Computed values

Formula; Symmetry; System; Theory; Remark; Result
GaIn3As4; P2/m; -; r2SCAN+rVV10; -; mean atomic volume 22.0 Å^3/atom
Tl2HSI; P4mm; -; PET-OMat-S (machine-learned potential); without LO-TO splitting; ω_max(Γ) 2610 cm⁻¹
NiSiO3; R-3; -2.25% uniaxial strain along [0001], other dimensions held; DFT-r2SCAN; -; computed E_gap 2.66 eV
Y2AgGa; Amm2; -; DFT-r2SCAN; -; mean atomic volume 24.2 Å^3/atom
RbLiO; F-43m; -; DFT (LDA); doubtful: the cell is unstable against strain in DFT; "stiffness matrix element C11 78.83 GPa; stiffness matrix element C12 24.79 GPa; stiffness matrix element C44 -237.9 GPa"
W5Ag; Cmmm; +1% biaxial strain in the (001) plane; DFT-PBEsol; -; computed E_gap 0.00 eV
BaSrPCl; R3m; -; DFT-PBEsol; -; electron effective mass 0.46 mₑ
Al2B4N3P3; C222; +3% axial strain in the [100] direction; TASK; -; computed minimum vertical band gap 1.070 eV
Hf2RuZn; P4/mmm; -; r2SCAN+rVV10; -; mean atomic volume 17.1 Å^3/atom
Y2B; R-3m; -; PET-OMat-S (machine-learned potential); doubtful: it relaxed to a cell whose proportions differ from the given one's by over 8%; E_f 0.03 eV/atom
AgZnIn2; Amm2; -; DFT-HSE06; -; computed E_gap 0.00 eV
Ni3PdSi8; Pm-3m; -; MS0; -; E_f -0.13 eV/atom